According to HSE06, C14H10F2N2 (space group P21/c) has a calculated minimum direct energy gap of 3.07 eV and a calculated energy gap including spin-orbit interaction of 3.07 eV. At the r2SCAN level, tetragonal Hf$_{9}$InSn$_{2}$ intermetallic (space group P4/mmm, no. 123) shows an intensity reflection coefficient at 450 nm of 50 %, an intensity reflection coefficient at 550 nm of 50 %, an intensity reflection coefficient at 633 nm of 62 % and an intensity reflection coefficient at 650 nm of 63 %. At the r2SCAN level, orthorhombic silver magnesium sulfide Ag$_{5}$MgS$_{4}$ (space group Immm, no. 71) shows a mean atomic volume of 19.3 Å³ per atom. At the HSE06 level, EuNi2V2O8 (space group R-3) shows a largest sphere-integrated Eu moment magnitude of 6.88 μ_B and a largest sphere-integrated Ni moment magnitude of 1.70 μ_B.